Simulation summary

r²SCAN predicts that a (001) film of MgCaS₂ (about 8 Å thick (on the ordered crystal's own axes), with Mn for the outermost Mg) has a magnetic moment of 0.83 μB/atom.

MS-B86bl predicts that CuPd₆Pt (P4/mmm, #123) has a density of states within about 0.4 eV of the Fermi level of 1.414 states/eV per atom.

HSE gives Bi substituting for Te (site 1 of 2) in Cd7S2Se3Te2 (Cm) (1 in 6) (remark: doubtful: it includes the strain energy of another functional's geometry) a substitution energy of 2.14 eV.

r²SCAN gives a (1 0 0) slab of Zn₂Au₂La (I4/mmm, #139) (4.1 Å film) a mean distance to the nearest neighbour of 2.704 Å, a distance between the film's outermost nuclei of 2.355 Å and a shortest distance between two atoms of 2.624 Å.